Simulation summary

Ga2V3O8 (C2/c) | Boltzmann equation in the hybrid HSE06 | share of the lattice thermal conductivity that is tunnelling between modes at 300 K by the Boltzmann equation in HSE06 2.12 % | mean width of the phonons, as a share of their frequency, in HSE06 at 300 K 1.0 %
Ho2TeSe2 (Immm) | Boltzmann equation in the hybrid HSE06 | share of the lattice thermal conductivity that is tunnelling between modes at 300 K by the Boltzmann equation in HSE06 2.15 % | ratio of the best direction's lattice thermal conductivity to the worst's at 300 K by the Boltzmann equation in HSE06 1.79 | lattice thermal conductivity in its worst direction at 300 K by the Boltzmann equation in HSE06 2.14 W/(m K) | mean width of the phonons, as a share of their frequency, at 300 K by the Boltzmann equation in HSE06 3.25 % | mean lattice thermal conductivity in HSE06 at 300 K 3.21 W/(m K)
CaV2O6 (C2/m) | Boltzmann equation in the hybrid HSE06 | share of the lattice thermal conductivity that is tunnelling between modes at 300 K by the Boltzmann equation in HSE06 11.65 % | ratio of the best direction's lattice thermal conductivity to the worst's at 300 K by the Boltzmann equation in HSE06 3.21 | lattice thermal conductivity in its worst direction at 300 K by the Boltzmann equation in HSE06 1.82 W/(m K) | mean width of the phonons, as a share of their frequency, at 300 K by the Boltzmann equation in HSE06 3.68 % | mean lattice thermal conductivity at 300 K by the Boltzmann equation in HSE06 3.59 W/(m K) | mean lattice thermal conductivity in HSE06 at 300 K in grains of 20 nm 2.55 W/(m K)
stannite Cu2ZnGeS4 (I-42m) | Boltzmann equation in the hybrid HSE06 | share of the lattice thermal conductivity that is tunnelling between modes at 300 K by the Boltzmann equation in HSE06 2.01 % | ratio of the best direction's lattice thermal conductivity to the worst's at 300 K by the Boltzmann equation in HSE06 1.13 | lattice thermal conductivity in its worst direction at 300 K by the Boltzmann equation in HSE06 7.38 W/(m K) | mean width of the phonons, as a share of their frequency, at 300 K by the Boltzmann equation in HSE06 2.94 % | mean lattice thermal conductivity in HSE06 at 300 K 8.02 W/(m K)